DFT results

aniline adsorbed on fluorinated monoclinic ZrO2(-111), with 18.0 F per nm², molecularly adsorbed at 0.75 per nm²; rev-vdW-DF2//r2SCAN+rVV10 (remark: not checked against measurements; the surface is metastable, as it has a lower form; a bond of the surface opens); adsorption energy (negative if bound): -1.19 eV
wurtzite GaN with Mg on 4.17% of the cation sites and Si on 4.17% of the cation sites, stress-free, one quasi-random Ga44Mg2Si2N48 cell, single domain; LDA (remark: the same calculation in r2SCAN+rVV10 missed its lab check); piezoelectric constant d33: 2.9 pm/V; piezoelectric constant d31: -1.5 pm/V; piezoelectric constant d15: -3.5 pm/V; piezoelectric constant d33,f of a clamped film (along c): 2.11 pm/V
isolated neutral Na–Zn atom pair, classical trajectories on the repulsive branch of the lowest potential curve found, at the stated c.m. energy; scalar-relativistic CCSD(T) (remark: not checked against measurements); momentum-transfer cross section (at 100 eV): 2.79 Å²; momentum-transfer cross section (at 300 eV): 1.64 Å²; momentum-transfer cross section (at 1000 eV): 0.775 Å²; momentum-transfer cross section (at 3000 eV): 0.354 Å²
amorphous SiO2 with 4.1 OH per nm², reaction GeH4 → GeH3* + H* (with the H going to the surface's O, opening one of the surface's Si-O bonds), 1.45 nm² cell; optB88-vdW//r2SCAN+rVV10 (remark: not checked against measurements; one patch of a glass that a learned potential made; the reference surface relaxed to a lower form; the slab has a lower form); reaction energy (from the separated reactants to the adsorbed products): 0.45 eV
HfO2 in the tetragonal P42/nmc structure with Gd replacing 6.25% of the cations, charge-balanced by vacancies on 1.56% of the O sites, epitaxially strained to the (111) plane of the polar phase at 0% biaxial strain, in its own lowest-energy orientation, single Hf30Gd2O63 SQS; PBEsol (remark: the same calculation in r2SCAN+rVV10 missed its lab check; the tetragonal cell is distorted, and is tetragonal only on average); mean static permittivity (at fixed strain): 34.8; static permittivity normal to the film (at fixed strain, with its fourfold axis at about 55° to the film's normal): 31.2; lowest principal static permittivity (at fixed strain): 22.7; middle principal static permittivity (at fixed strain): 34.3; highest principal static permittivity (at fixed strain): 47.4
clean TiN(100) surface, WF6 adsorbed on a full inhibitor layer of bis(dimethylamino)dimethylsilane (bound by SiMe2(NMe2)2 → SiC4H12N* + C2H6N*; 1.1 per nm²), supercell area of 1.78 nm²; rev-vdW-DF2//r2SCAN+rVV10 (remark: not checked against measurements); molecular adsorption energy (negative if bound): -2.68 eV
rutile TiO2 with 1 Be for Ti and 1 interstitial Be in 8 formula units, lowest arrangement found, stress-free, space group P1, the ideal rutile cell's axes a ≤ b; LDA (remark: the same calculation in r2SCAN+rVV10 missed its lab check; the rutile cell is partly reconstructed; the cell is polar, so this may be a frozen ferroelectric's response; undoped rutile TiO2 comes out much too soft); soft-mode frequency along a: 37 cm-1; soft-mode frequency along b: 37 cm-1; soft-mode frequency along c: 231 cm-1; soft-mode share of the ionic permittivity along a: 0.55; soft-mode share of the ionic permittivity along b: 0.37; soft-mode share of the ionic permittivity along c: 0.23
the reaction Ir(C2H4)2(Cp)* → Ir(cyclo[CCHCHCHCH])(C2H4)2* + H* on Al/Ir-terminated IrAl(110); rev-vdW-DF2 (remark: this method puts whole depositions too far uphill); reaction energy (each species adsorbed separately): -2.01 eV
aqueous [Sn(H2O)5]²⁺ ion, roughly square pyramidal, singlet; ωB97M-V/SMD//B3LYP-D4 with no outer waters; intrinsic atomic orbital charge on Sn: 1.26 e; mean intrinsic atomic orbital charge per water ligand: 0.15 e; intrinsic atomic orbital charge on the most positive H: 0.440 e
polar orthorhombic (Pca21) Hf0.5Zr0.5O2 with Er on 12.5% of the cation sites and compensating vacancies on 3.12% of the O sites, stress-free, one quasi-random Hf14Zr14Er4O62 cell; r2SCAN+rVV10; effective coordination number of Er: 6.8; mean bond length of Er: 2.279 Å; effective coordination number of Hf: 6.5; mean bond length of Hf: 2.121 Å; effective coordination number of Zr: 6.6; mean bond length of Zr: 2.142 Å
aminated monoclinic HfO2(001) (3.8 bridging NH2/nm², 3.8 bridging OH/nm²) after adsorption of 1.9 HCl/nm², cell area 1.05 nm²; r2SCAN+rVV10 (remark: a rebuilt layer, which a real surface needn't reach; from a provisional projection; the starting surface has a lower form); mean H-N ICOHP (added H bonded to 1 N): -8.72 eV; mean H-N bond order ICOBI (added H bonded to 1 N): 0.86
gaseous TiMeCl3, name: trichloro(methyl)titanium; ωB97M-V without VV10//ωB97X-D3(BJ) (remark: not checked against measurements); mean static electronic polarizability: 13.9 Å³
Mo2N(001) slab (β phase, Mo/N termination) with Mo(NH)Cl3 adsorbed; RPBE//rev-vdW-DF2 (remark: the same calculation in rev-vdW-DF2 missed its lab check; the program warned about an electronic state); formation energy (against Mo(s), HCl(g), NH3(g) and H2(g)): -3.62 eV
(Al,Ge):Hf0.5Zr0.5O2, tetragonal P42/nmc, 6.25% Al plus 3.12% Ge cation-site substitution with compensating vacancies on 1.56% of O sites, fully relaxed, single Zr15Hf14Al2GeO63 SQS; HSE06 (remark: not checked against measurements; the tetragonal cell is distorted, and is tetragonal only on average); mean optical permittivity: 4.43
dissociation of adsorbed CH3C(CH)O into adsorbed CH3C(C)O and H on Mo(321); optB88-vdW//rev-vdW-DF2 (remark: the same calculation in rev-vdW-DF2 missed its lab check); activation barrier from the adsorbed reactant: 0.43 eV
gaseous pyridine; ωB97M-V//ωB97X-D3(BJ); change in the cation's energy on relaxing from the neutral's geometry: -0.49 eV